First-principles data

* pristine Mo(110), surface Mo atom (bonded to 10 Mo, and to 2 Si of the adsorbate; level with the adsorbate-free surface's top heavy atom) beside reacted Si2Cl6 (split into 2 × ClSi (on Mo) and 4 × Cl (on Mo)), areal coverage of 0.89 per square nanometer: r²SCAN+rVV10 (remark: other products may be lower) lower end of the Mo–Mo bond-length range 2.65 angstrom, maximum bond distance r_max(Mo–Mo) 3.20 angstrom, minimum Mo–Si bond distance to the adsorbed species 2.39 angstrom, length of the longest molybdenum–silicon bond to the adsorbed species 2.43 angstrom